{"compound": "Ti2Pt9In", "space_group": "No. 123", "method": "GGA-PBEsol", "density of states within about 0.4 eV of the Fermi energy [states/eV per atom]": 0.408}
{"compound": "Y6SbP2S3", "space_group": "C2/m", "method": "GGA-PBEsol", "density of states within about 0.4 eV of the Fermi energy [states/eV per atom]": 0.304, "G_VRH [GPa]": 55.51, "Young's modulus (Voigt–Reuss–Hill average) [GPa]": 137.7, "Hill-averaged Poisson ratio": 0.240}
{"compound": "1T-NbS2", "system": "S-site Si (Si_S), 1 in every 18 substituted", "method": "optB88-vdW", "density of states within about 0.4 eV of the Fermi energy [states/eV per atom]": 0.518}
{"compound": "Ni3InSn2", "space_group": "P6/mmm", "system": "neutral In vacancy, 36-atom cell", "method": "r²SCAN", "density of states within about 0.4 eV of the Fermi energy [states/eV per atom]": 0.465}